Simulation summary

Calculations on ordered GeS₀.₇₅Te₀.₂₅ (space group No. 12) with HSE yield a theoretical direct band gap of 0.487 eV.

Calculations on InCsO₂ (space group No. 160) with mBJ yield a theoretical energy band gap of 3.65 eV.

With rVV10, we obtain for HfSn2Te6 (space group P-3m1) a mean atomic volume of 32.8 Å³/atom.

Calculations on Na2Ga2O2SSe (space group Pm) (-2% biaxial strain in the (001) plane) with mBJ yield a theoretical direct band gap of 4.465 eV.

With HSE, we obtain for In8SnPb (space group C2/m) (-2.4% biaxial strain in the (010) plane) a theoretical energy band gap of 0.00 eV.

Calculations on Sc₃GeSe₂ (space group No. 71) (uniaxial [100] strain of -3%) with HSE yield a theoretical energy band gap of 0.00 eV.

With GGA-PBEsol, we obtain for ordered Ti₂.₅Hf₀.₅Sb (space group No. 115) (remark: doubtful) a ρ(300 K) of 133.7 micro-ohm cm.

With HSE, we obtain for Mg4Co (space group I4/m) a mean atomic volume of 18.4 Å³/atom.